First-principles data

DFT (PBEsol) predicts that the (0001) surface of YBiO<sub>3</sub> in R-3 (14.8 Å thick film) has a surface energy γ of 1.1 J m-2.

r2SCAN meta-GGA gives cubic BaFeO<sub>3</sub> in Pm-3m (remark: doubtful) a spin polarization P close to the Fermi level of 36.33 %.

PET-OMat-S (machine-learned potential) gives Fe2Pt3Ni in P4/mmm a frequency of the lowest Γ-point optical mode (negative values denote imaginary frequencies) of 62.97 cm^-1.

r2SCAN+SOC predicts that Pt<sub>Rh</sub> (site 2 of 3) in La<sub>2</sub>Rh<sub>4</sub>GaAs<sub>3</sub> in C222 (1 out of 12) has a density of states within about 0.4 eV of the Fermi energy of 0.632 states/eV per atom.

DFT (PBEsol) predicts that Ga<sub>Si</sub> in SrSi2-type BaSi<sub>2</sub> (12.5% Ga-doped) has a calculated energy separation between the highest filled and lowest empty states of 0.000 eV.

PBEsol+SOC gives the (10-10) surface of Li<sub>3</sub>CeSb<sub>2</sub> in P-3m1 (7.9 Å thick film) a work function of 3.5 eV.

r2SCAN meta-GGA gives a neutral Ti vacancy (next to 4 Al and 8 Ti) in Ti4CuAl in P4/mmm (24-atom cell, from the pure elements) an E<sub>f</sub> of 2.4 eV.

r2SCAN+D3(BJ) predicts that W2IrRh in I4/mmm has a density of states within about 0.2 eV of the Fermi energy of 0.411 states/eV per atom and a mean Fermi velocity ⟨v<sub>F</sub>⟩ of 7.810 10⁵ m/s.

DFT-LDA gives the (0001) surface of Mn2Ga2Sn in P-3m1 (14.9 Å film) a net magnetic moment μ of 0.9 μB/atom.

PET-OMat-S (machine-learned potential) gives Ag<sub>Mo</sub> in Mo<sub>3</sub>Se<sub>4</sub> in R-3 (1 out of 12) a ΔE<sub>sub</sub> of 1.9 eV.

DFT-LDA gives Pb4CdTeSSe3 in Pm a calculated energy band gap of 0.4 eV.

DFT (PBEsol) predicts that N substituting for C (next to 6 Ti) in Ti2Mo2C3 in R-3m (1 in 12) has a ΔE<sub>sub</sub> of -2.3 eV.

rMS-RPBEl gives an atomically thin sheet of HfTiS<sub>2</sub>Se<sub>2</sub> in Pm (2-layer-thick film) an ionization energy of 5.5 eV.

r2SCAN meta-GGA gives the (001) surface of Hf<sub>5</sub>C<sub>4</sub>N in I4/m (9.2 Å thick film) a work function of 3.5 eV.

r2SCAN meta-GGA gives Nb<sub>Cr</sub> in CrFeAs in P-62m (1 out of 9) (remark: not the ground state; doubtful: it includes the strain energy of another functional's geometry) a ΔE<sub>sub</sub> of -2.0 eV.

TM predicts that Ru<sub>8</sub>PtRh<sub>3</sub> in C2 (far configuration) has a density of states within about 0.4 eV of the Fermi energy of 1.042 states/eV per atom.

EAM (force field) gives the (110) surface of TaNi<sub>2</sub>Al in Fm-3m (8.4 Å thick film) a surface energy γ of 1.6 J m-2.

HSE06 hybrid DFT gives Co<sub>Ir</sub> (q = 0) in IrCo<sub>2</sub>Al<sub>4</sub> in R-3m (calculated in a cell of 28 atoms) a density of states within about 0.4 eV of the Fermi energy of 0.446 states/eV per atom.

r2SCAN meta-GGA gives the (11-20) surface of CoCu<sub>2</sub>Al<sub>4</sub> in R-3m (4.1 Å thick film) a calculated energy band gap of 0.0 eV.

PET-OMAD-S (machine-learned potential) gives the (100) surface of LaAg<sub>5</sub>Zn<sub>7</sub> in C2 (9.1 Å thick film) a surface energy γ of 1.1 J m-2.

MACE-MPA-0 (machine-learned potential) predicts that RbK5AsBi in P-6m2, hexagonal has a formation energy of -0.3 eV atom⁻¹.

DFT (PBEsol) gives P<sub>i</sub> (q = 0) in Ga<sub>4</sub>Al<sub>4</sub>N<sub>7</sub>P in Cm (32-atom supercell, referenced to the pure elements) an E<sub>f</sub> of 4.7 eV.

N12 gives the (100) surface of YAgS<sub>2</sub> in P2/m (6.5 Å thick film) (remark: doubtful: it includes the strain energy of another functional's geometry) a surface energy γ of 0.3 J m-2.

DFT (PBEsol) predicts that Ba3Al2Ge4 in C2/m has a unit-cell parameter a of 12.92 angstrom, a unit cell dimension b of 4.327 angstrom, a unit cell dimension c of 8.996 angstrom, a density ρ of 5.293 g/cm³, a mean NN distance of 2.811 angstrom and a conventional unit cell angle β of 109.3 degrees.